| compound | system | method | remark | ¹⁷O quadrupole coupling constant (C_Q) [MHz] | quadrupolar asymmetry |
|---|---|---|---|---|---|
| amorphous InGaZnO4 | O atom (bonded to 1 In, 1 Ga and 1 Zn; 2.80 Å from the defect) at interstitial H (charge +1; as a hydroxyl; nearest metals Zn at 2.2 Å, Ga at 2.3 Å, In at 2.4 Å, In at 2.6 Å and Zn at 2.7 Å) | r2SCAN | such values missed their lab check; a learned potential made the glass | 5.90 | 0.41 |